Compound, Case, Theory, Remark, Result
vacuum-separated Hf0.5Zr0.5O2 (101) slab containing 8 cation planes and constructed from the non-centrosymmetric orthorhombic structure (space group Pca2_1), "polarization along c, alternating Hf and Zr planes, 1 O replaced by NH per 37 Å² cell on each surface", PBEsol on r2SCAN+rVV10 geometries, not checked against measurements; includes the effect of the field from its faces' net charge, "slab excess energy over the bulk crystal and isolated NH3 and H2O at 0 K, divided by the combined area of both faces 2.206 J/m2; relative energy (references: monoclinic P21/c bulk, free NH3 and free H2O, 0 K) 688.5 meV per cation; reaction energy ΔE per replacement of O with NH on the pristine film, consuming NH3 and releasing H2O (negative if favourable) 0.859 eV"
a free-standing (011) film of 8 cation layers cut from polar orthorhombic (Pca21) ZrO2, "polar axis c, with 5 H2O taken up on each face per 38 Å² cell", LDA on r2SCAN+rVV10 geometries, not checked against measurements; includes the effect of the field from its faces' net charge, "slab energy in excess of the bulk crystal and free H2O at 0 K, divided by the total area of both surfaces -1.312 J/m2; formation energy relative to monoclinic P21/c bulk and gas-phase H2O at 0 K -347.2 meV per cation"
vacuum-separated HfO2 (101) slab containing 3 cation planes and constructed from the tetragonal structure (space group P42/nmc), "hkl for a 3.6 × 3.6 × 5.2 Å cell, adsorbate-free, in-plane cell optimized, areas quoted as cleaved", r2SCAN on r2SCAN+rVV10 geometries, "not checked against measurements; the film left that phase as it relaxed, and what it became depends on the search", slab energy in excess of the bulk crystal divided by the total area of both surfaces 1.052 J/m2; energy difference E − E_m (m: bulk monoclinic P21/c phase) 636.8 meV per cation; absolute difference in E_vac between the top and bottom surfaces 0.00 eV